formula; system; functional; remark; mean distance between potassium and its coordinating neighbours [Å]; shortest nearest-neighbour bond length at K sites [Å]; effective coordination number of K; maximum displacement d_max of K from its ideal site [Å]; mean distance between niobium and its coordinating neighbours [Å]; shortest nearest-neighbour bond length at Nb sites [Å]
perovskite cell of 8 KTaO3 units with 2 of its tantalum atoms replaced by niobium; single quasirandom supercell with Cm symmetry at zero stress; r2SCAN+rVV10; not checked against measurements; 2.818; 2.789; 12.0; 0.03; 1.980; 1.890